Computed values

Within r2SCAN, tetragonal Pr5Mg41 [I4/m, no. 87] is found to have a formation energy of -0.1 eV/atom.
Pt2Te [P63/mmc] was studied in r2SCAN, where its plasma frequency equals 6.10 eV, its rms Fermi velocity equals 7.55 ×10⁵ m/s, its resistivity times mean free path equals 10.8 ×10⁻¹⁶ Ω m², its lowest plasma frequency equals 5.60 eV, its highest plasma frequency equals 7.00 eV and its resistivity times mean free path along best axis equals 8.33 ×10⁻¹⁶ Ω m².
Within r2SCAN, tetragonal Y2Au2Pb [P42/mnm, no. 136] is found to have a calculated band gap with spin-orbit coupling of 0.00 eV.
monoclinic CoPt [C2/m, no. 12] was studied in r2SCAN, where its bulk modulus equals 218 GPa.
Within r2SCAN, orthorhombic HfCu2Zn5 [Immm, no. 71] is found to have an elastic constant (C44) of 84.4 GPa, an elastic constant (C55) of 66.7 GPa and an elastic constant (C66) of 78.6 GPa.
Cs4P2Se6·4H2O [Pnnm] was studied in r2SCAN, where its electrons per atom (filled shells, O 2p) equals 5.0, its band centre from the valence band top (filled shells, O 2p) equals -5.43 eV, its electrons per atom (filled shells, Se 4p) equals 4.6 and its band centre from the valence band top (filled shells, Se 4p) equals -1.58 eV.
orthorhombic HfRuP [Pnma, no. 62] was studied in r2SCAN, where its volume equals 15 Å³/atom.
cubic Zr2Rh6C [Fm-3m, no. 225] was studied in r2SCAN, where its bulk modulus equals 240 GPa.